Crystal  Symmetry  Theory  Result
Mg3N2  P6_3/mmc, No. 194  GGA-PBEsol  elastic constant C33 213.5 GPa; elastic constant C44 84.48 GPa; Poisson's ratio (Hill average) 0.232; longitudinal speed of sound in a polycrystal 8.898 km/s; transverse speed of sound in a polycrystal 5.256 km/s; elastic Debye temperature 745.7 K
Pt2Ni3In4  P3m1, No. 156  GGA-PBEsol  elastic constant C33 230.5 GPa; elastic constant C44 45.51 GPa; Poisson's ratio (Hill average) 0.362; longitudinal speed of sound in a polycrystal 4.052 km/s; transverse speed of sound in a polycrystal 1.887 km/s; elastic Debye temperature 244.8 K
MgY2Se4  I-4, No. 82  HSE  elastic constant C33 31.96 GPa; elastic constant C44 8.69 GPa; Poisson's ratio (Hill average) 0.394
TiGeO4  I-4, No. 82  GGA-PBEsol  elastic constant C33 40.70 GPa; elastic constant C44 3.79 GPa; Poisson's ratio (Hill average) 0.144; longitudinal speed of sound in a polycrystal 3.059 km/s; transverse speed of sound in a polycrystal 1.972 km/s; elastic Debye temperature 233.4 K